Calculated properties

* t-ZrO2 (101) slab in vacuum (P42/nmc, 6 cation layers), indexed with a = 3.6 Å, b = 3.6 Å, c = 5.2 Å, no adsorbates, Gd-doped in the first cation layer, 2 Gd on Zr sites and 1 O vacancy per 45 Å² cell: r2SCAN on r2SCAN+rVV10 geometries (remark: the same calculation in r2SCAN+rVV10 missed its lab check; the doped film is only metastable with the dopants in the middle) segregation energy relative to the film center (negative if favorable) -0.565 eV per Gd
* vacuum-separated HfO2 (-111) slab containing 6 cation layers and constructed from the monoclinic structure (space group P21/c), bare slab, 2 Gd_Hf + 1 V_O per 44 Å² cell, Gd in the topmost cation layer: one-shot HSE06 on r2SCAN+rVV10 orbitals and geometries (remark: the same calculation in r2SCAN+rVV10 missed its lab check) segregation energy relative to the film center (negative if favorable) -1.220 eV per Gd
* vacuum-separated Hf0.5Zr0.5O2 (-111) slab containing 6 cation layers and constructed from the monoclinic structure (space group P21/c), Hf and Zr in alternate planes, bare, doped with 2 Gd for Hf and 1 O vacancy per 44 Å² cell, dopants in the second cation layer: one-shot HSE06 on r2SCAN+rVV10 orbitals and geometries (remark: the same calculation in r2SCAN+rVV10 missed its lab check; includes a move of the O vacancy to the surface) segregation energy relative to the film center (negative if favorable) -0.500 eV per Gd